We ran HSE06-D3(BJ)//r²SCAN+rVV10 with a ωB97M-V cluster correction on the etch step (*Si)Si(OH)3 + H2O(g) + NH3(g) → *SiH + NH3(g) + Si(OH)4(g) (H2O breaking the last Si-Si back bond, with NH3 as the proton's relay; once the site has reacted with 2 H2O) on Si(111), with one H on each top Si atom (1.15 nm² cell) (remark: r2SCAN+rVV10 missed its lab check on barriers; a higher saddle may lie on the way; may include the relief of strain in an etched pit) and found that its reverse barrier from the adsorbed products is 1.97 eV.
We ran ωB97M-V//r²SCAN+rVV10 on the reaction O-Hf(NEtMe)3* + MeNH2 → O-Hf(NHMe)(NEtMe)2* + HNEtMe (co-reactant's ligand exchange; following O-H* + Hf(NEtMe)4 → O-Hf(NEtMe)3* + HNEtMe; the grafted Hf is bonded to one O and one OH of the surface) on α-cristobalite SiO2(101) with 4.9 single silanols per nm² (1.63 nm² cell) (remark: r2SCAN+rVV10 missed its lab check on barriers; a barrierless path may exist; a lower path may exist; other bonds change too) and found that its reverse barrier from the adsorbed products is 1.16 eV.
We ran HISS on an S vacancy near the interface of amorphous Al2O3 on monolayer MoS2 (1.5 Å into the monolayer MoS2 from interface 1, total charge +1, reaction: H in the S vacancy → the vacancy + H on a nearby anion) (remark: one path at one site in one model; an end point may not be fully relaxed; the path dips below its end; not checked against measurements) and found that its reverse barrier is 2.80 eV and its reaction energy (negative = exothermic) is -0.92 eV.
When the silicon dangling-bond defect with one germanium, one oxygen and one silicon neighbor close to the interface of SiO2 on Si0.5Ge0.5(001) strained to the silicon lattice constant (0.7 Å into the Si0.5Ge0.5 from interface 2, total charge +1, reaction: Si-H → bare Si + H in a nearby bond) is calculated with r2SCAN (remark: one path at one site in one model; the products have a lower arrangement; the same calculation in HSE06 missed its lab check), the reverse barrier is 0.21 eV.
When a Si dangling bond (backed by three Si, a centre of the Pb family) near the interface of SiO2 on fully strained Si0.75Ge0.25(110) (a_∥ = a_Si) (0.9 Å into the Si0.75Ge0.25 from interface 1, total charge 0, reaction: Si• + H2 → Si-H + H) is calculated with LC-ωPBE (remark: one path at one site in one model; the released atom ends up bonded, not free; the products have a lower arrangement; the same calculation in HSE06 missed its lab check), the reverse barrier is 1.09 eV.
We ran rev-vdW-DF2//r²SCAN+rVV10 on the reaction H* + H* → H2(g) (recombinative desorption) at the two atoms of the upper terrace's last dimer (Ge-H and Ge-H) on otherwise clean, 2×1-reconstructed (001) face of silicon with rebonded steps of type SB (4.73 nm² surface cell) (remark: r2SCAN+rVV10 missed its lab check on barriers; a structure isn't fully relaxed; the steps were kept buckled, though a level form with spins is lower in some methods) and found that its reverse barrier from the adsorbed products is 0.79 eV.
When the etch step *AlF2 + HCl(g) → *AlF2-Cl + H (on 1 N) (HCl splitting its H-Cl bond) on AlN(0001), with three F for every four top Al atoms (1.00 nm² surface cell) is calculated with ωB97M-V//r²SCAN+rVV10 (remark: not checked against measurements; a higher saddle may lie on the way; a lower path may exist; other bonds change too; the polar slab has an unscreened field; the product isn't quite the equation's; the saddle covers only a later part of the step; the saddle covers only part of the step), the reverse barrier is 1.00 eV.
When oxygen vacancy near the a-HfO2/a-InGaZn4O7 interface (6.7 Å into the amorphous InGaZn4O7 from interface 1, total charge +1, reaction: H in the O vacancy → the vacancy + H on a nearby anion) is calculated with r2SCAN (remark: one path at one site in one model; the products have a lower arrangement; not checked against measurements), the reverse barrier is 0.48 eV and the reaction energy (negative = exothermic) is 0.51 eV.